orthorhombic Sc3Cu (010) surface [Immm], 7.1 Å thick layer
functional: r2SCAN+D3(BJ)
specific surface energy: 1.4 J m-2